Simulation summary

PBE run on AsPS4 [No. 82] finished: density = 2.454 g cm⁻³, avg. NN distance rNN = 2.140 Å, cell length a = 5.970 Å, lattice parameter c = 8.890 Å, avg. NN distance at the As site (4 neighbors) = 2.519 Å
PBEsol run on MnCdNF [No. 187], at 5 GPa finished: density = 5.861 g cm⁻³, avg. NN distance rNN = 2.217 Å, mean radius of the first coordination shell around the manganese site = 2.217 Å
PBEsol run on Sn2TiSiO8 [No. 119] finished: density = 5.378 g cm⁻³, avg. NN distance rNN = 1.779 Å, cell length a = 6.562 Å, lattice parameter c = 6.329 Å, avg. NN distance at the Sn site (8 neighbors) = 2.210 Å
PBEsol run on Pb2SbF [No. 123] finished: density = 8.582 g cm⁻³, avg. NN distance rNN = 2.713 Å, cell length a = 5.042 Å, lattice parameter c = 4.225 Å, avg. NN distance at the Pb site (2 neighbors) = 2.521 Å